Calculated properties

crystal	symmetry	theory	bulk elastic modulus [GPa]
Mg2Y	P6/mmm	PBEsol	41
GaAl3N2P2	Cmm2	MACE-MPA-0 (machine-learned potential)	111
YCdCu intermetallic	I4mm	PET-OMAD-S (machine-learned potential)	70
Li2SrPbP2	P-3m1	SevenNet-l3i5 (machine-learned potential)	47
niobium lead silicide (Nb₁₀PbSi)	C2/m	SevenNet-0 (machine-learned potential)	164
InAl2GaP2Bi2	Amm2	PET-OMat-S (machine-learned potential)	48
Au4Al3	I4/mmm	PBEsol	136
magnesium lanthanum cobalt phosphide (MgLaCo₂P₂)	P3̄m1	PET-OMat-S (machine-learned potential)	112
Sr₄SbAs	Cmcm	PBEsol	31
VPd2Zn	Fmmm	PET-OMat-S (machine-learned potential)	137
CaOF	C2/m	SevenNet-0 (machine-learned potential)	68
tin sulfide (Sn₄S₅)	I4/m	LDA	55